{"formula": "(100) KAuBr3 surface", "sg": "C2/m", "case": "5.4 Å thin film", "xc": "r²SCAN", "avg. NN distance rNN [Å]": 2.603, "slab thickness d between the centres of the outermost atoms [Å]": 4.838, "shortest nearest-neighbor distance [Å]": 2.433}
{"formula": "(010) TiRu3Al2 surface", "sg": "Cmmm", "case": "19.0 Å thin film", "xc": "r²SCAN", "avg. NN distance rNN [Å]": 2.582, "slab thickness d between the centres of the outermost atoms [Å]": 16.90, "shortest nearest-neighbor distance [Å]": 2.563}
{"formula": "(001) TiNbCN surface", "sg": "C2/m", "case": "15.5 Å thin film", "xc": "r²SCAN", "avg. NN distance rNN [Å]": 2.069, "slab thickness d between the centres of the outermost atoms [Å]": 14.67, "shortest nearest-neighbor distance [Å]": 1.903}
{"formula": "(110) Nb2Mo3 surface", "sg": "P4/mmm", "case": "6.7 Å thin film", "xc": "r²SCAN", "avg. NN distance rNN [Å]": 2.709, "slab thickness d between the centres of the outermost atoms [Å]": 4.496, "shortest nearest-neighbor distance [Å]": 2.616}
{"formula": "TiSn2S2Se4", "sg": "C2/m", "case": "atomically thin sheet, 2-layer-thick film", "xc": "HSE06+D3", "avg. NN distance rNN [Å]": 2.568, "height difference Δz between the highest and lowest atoms [Å]": 9.403, "mean interlayer d-spacing [Å]": 6.288}
{"formula": "diyttrium triselenide (Y2Se3)", "sg": "R-3c", "case": "(10-11) surface, 5.9 Å thin film", "xc": "HSE", "avg. NN distance rNN [Å]": 2.758, "slab thickness d between the centres of the outermost atoms [Å]": 3.765, "shortest nearest-neighbor distance [Å]": 2.702}
{"formula": "Zr3RuZn2", "sg": "P-3m1", "case": "(10-10) surface, 12.0 Å film", "xc": "r²SCAN", "avg. NN distance rNN [Å]": 2.768, "slab thickness d between the centres of the outermost atoms [Å]": 11.04, "shortest nearest-neighbor distance [Å]": 2.700}
{"formula": "(100) ordered In0.8Al0.2N surface", "sg": "I-4m2", "case": "6.9 Å thin film", "xc": "HSE", "avg. NN distance rNN [Å]": 2.025, "slab thickness d between the centres of the outermost atoms [Å]": 5.892, "shortest nearest-neighbor distance [Å]": 1.851}
{"formula": "AgBi2O3F", "sg": "P21/m", "case": "(010) surface, 3.5 Å film", "xc": "HSE", "avg. NN distance rNN [Å]": 2.069, "slab thickness d between the centres of the outermost atoms [Å]": 1.916, "shortest nearest-neighbor distance [Å]": 2.040}
{"formula": "(110) Cs2AgGaCl6 surface", "sg": "Fm-3m", "case": "14.3 Å thin film", "xc": "HSE", "avg. NN distance rNN [Å]": 2.645, "slab thickness d between the centres of the outermost atoms [Å]": 14.28, "shortest nearest-neighbor distance [Å]": 2.236}
{"formula": "CaSnN2", "sg": "R-3m", "case": "(10-10) surface, 9.5 Å film", "xc": "r²SCAN", "avg. NN distance rNN [Å]": 2.222, "slab thickness d between the centres of the outermost atoms [Å]": 8.526, "shortest nearest-neighbor distance [Å]": 2.075}
{"formula": "Co5NiCu", "sg": "R3m", "case": "(11-20) surface, 4.9 Å film", "xc": "r²SCAN", "avg. NN distance rNN [Å]": 2.365, "slab thickness d between the centres of the outermost atoms [Å]": 3.630, "shortest nearest-neighbor distance [Å]": 2.344}
{"formula": "(10-10) Zr2NiZn3 surface", "sg": "P6_3/mmc", "case": "8.8 Å thin film", "xc": "r²SCAN", "avg. NN distance rNN [Å]": 2.658, "slab thickness d between the centres of the outermost atoms [Å]": 7.404, "shortest nearest-neighbor distance [Å]": 2.522}
{"formula": "(11-20) MgSc2MnO6 surface", "sg": "R-3", "case": "10.5 Å thin film", "xc": "HSE", "avg. NN distance rNN [Å]": 1.923, "slab thickness d between the centres of the outermost atoms [Å]": 9.460, "shortest nearest-neighbor distance [Å]": 1.768}
{"formula": "PbMn2Cl6", "sg": "P-31m", "case": "(11-20) surface, 9.7 Å film", "xc": "HSE", "avg. NN distance rNN [Å]": 2.525, "slab thickness d between the centres of the outermost atoms [Å]": 8.949, "shortest nearest-neighbor distance [Å]": 2.436}
{"formula": "Pd2GeSi", "sg": "P4mm", "case": "(110) surface, 14.5 Å film", "xc": "r²SCAN", "avg. NN distance rNN [Å]": 2.478, "slab thickness d between the centres of the outermost atoms [Å]": 12.45, "shortest nearest-neighbor distance [Å]": 2.404}
{"formula": "Sn2InSbTe5", "sg": "Cmc2_1", "case": "atomically thin sheet, layer number N = 1", "xc": "rVV10", "avg. NN distance rNN [Å]": 2.921, "height difference Δz between the highest and lowest atoms [Å]": 12.21, "unit-cell parameter a [Å]": 4.410, "unit-cell edge length b [Å]": 11.97}
{"formula": "(110) Mg4HfAg5 surface", "sg": "P4/mmm", "case": "9.0 Å thin film", "xc": "r²SCAN", "avg. NN distance rNN [Å]": 2.824, "slab thickness d between the centres of the outermost atoms [Å]": 7.139, "shortest nearest-neighbor distance [Å]": 2.779}
{"formula": "(11-20) Hf2PSe surface", "sg": "R3m", "case": "3.6 Å thin film", "xc": "r²SCAN", "avg. NN distance rNN [Å]": 2.524, "slab thickness d between the centres of the outermost atoms [Å]": 2.938, "shortest nearest-neighbor distance [Å]": 2.475}
{"formula": "LiRuO3", "sg": "R-3c", "case": "(11-20) surface, 5.1 Å film", "xc": "r²SCAN", "avg. NN distance rNN [Å]": 1.855, "slab thickness d between the centres of the outermost atoms [Å]": 4.401, "shortest nearest-neighbor distance [Å]": 1.766}
{"formula": "ordered HfSe0.5Te1.5", "sg": "Pm", "case": "atomically thin sheet, 3-layer-thick film", "xc": "r2SCAN+D3(BJ)", "avg. NN distance rNN [Å]": 2.775, "height difference Δz between the highest and lowest atoms [Å]": 16.97, "mean interlayer d-spacing [Å]": 6.702}
{"formula": "RhNi3Se8", "sg": "P-3m1", "case": "atomically thin sheet, 2-layer-thick film", "xc": "r2SCAN+D3(BJ)", "avg. NN distance rNN [Å]": 2.380, "height difference Δz between the highest and lowest atoms [Å]": 7.535, "mean interlayer d-spacing [Å]": 5.003}
{"formula": "IrIn3", "sg": "Pnma", "case": "(110) surface, 11.1 Å film", "xc": "r²SCAN", "avg. NN distance rNN [Å]": 2.725, "slab thickness d between the centres of the outermost atoms [Å]": 9.805, "shortest nearest-neighbor distance [Å]": 2.622}
{"formula": "Ti2BN", "sg": "Cmcm", "case": "(001) surface, 7.5 Å film", "xc": "r²SCAN", "avg. NN distance rNN [Å]": 1.945, "slab thickness d between the centres of the outermost atoms [Å]": 6.173, "shortest nearest-neighbor distance [Å]": 1.739}
{"formula": "(10-10) Ba5Ca surface", "sg": "P-62m", "case": "12.8 Å thin film", "xc": "r²SCAN", "remark": "doubtful: the cells may differ in a second way, such as a distortion that only some of them made, so their differences needn't come from the stated change", "avg. NN distance rNN [Å]": 4.274, "slab thickness d between the centres of the outermost atoms [Å]": 11.64, "shortest nearest-neighbor distance [Å]": 4.226}
{"formula": "(010) V4NiGa surface", "sg": "Cmmm", "case": "6.2 Å thin film", "xc": "r²SCAN", "avg. NN distance rNN [Å]": 2.512, "slab thickness d between the centres of the outermost atoms [Å]": 4.222, "shortest nearest-neighbor distance [Å]": 2.510}
{"formula": "(001) PtAu4Ag4 surface", "sg": "I4/mmm", "case": "6.2 Å thin film", "xc": "r²SCAN", "avg. NN distance rNN [Å]": 2.833, "slab thickness d between the centres of the outermost atoms [Å]": 4.143, "shortest nearest-neighbor distance [Å]": 2.804}
{"formula": "InSb2Te4", "sg": "R-3m", "case": "atomically thin sheet, 2-layer-thick film", "xc": "r2SCAN+D3(BJ)", "avg. NN distance rNN [Å]": 3.033, "height difference Δz between the highest and lowest atoms [Å]": 24.67, "mean interlayer d-spacing [Å]": 13.70}
{"formula": "CeCu2Si2", "case": "(100)-oriented slab, thickness of about 8 Å, with substitution of the outermost Ce by Nd", "xc": "GGA-PBEsol", "avg. NN distance rNN [Å]": 2.472, "height difference Δz between the highest and lowest atoms [Å]": 6.193, "separation between a replacement atom and the closest atom in the rest of the thin film [Å]": 3.086}
{"formula": "(101) Nb5CrMn4 surface", "sg": "P4/mmm", "case": "11.9 Å thin film", "xc": "r²SCAN", "avg. NN distance rNN [Å]": 2.629, "slab thickness d between the centres of the outermost atoms [Å]": 11.79, "shortest nearest-neighbor distance [Å]": 2.460}
{"formula": "holmium(III) arsenate (HoAsO4)", "sg": "I4_1/amd", "case": "(110) surface, 5.0 Å thin film", "xc": "GGA-PBEsol", "avg. NN distance rNN [Å]": 1.792, "slab thickness d between the centres of the outermost atoms [Å]": 4.441, "shortest nearest-neighbor distance [Å]": 1.687}
{"formula": "SnGe4S2Se3", "sg": "R3m", "case": "(11-20) surface, 3.9 Å film", "xc": "GGA-PBEsol", "avg. NN distance rNN [Å]": 2.507, "slab thickness d between the centres of the outermost atoms [Å]": 2.317, "shortest nearest-neighbor distance [Å]": 2.431}